Formula; Space group; System; Method; Result
Ba3Hf2O9Sn; P4/mmm, #123; Sr_Ba (site 2 of 2), 1 in every 6 substituted; PBEsol; "a-axis length 4.137 Å; lattice parameter c 12.35 Å; average bond length at the dopant site (12 nearest neighbors) 2.901 Å; atomic volume change ΔΩ/Ω0 -0.625 %"
SSeSn; P3m1, #156; free-standing 2D crystal, 1L; PET-MAD-S 1.6+D3(BJ) (machine-learned potential); energy of cleavage 0.3 J m⁻²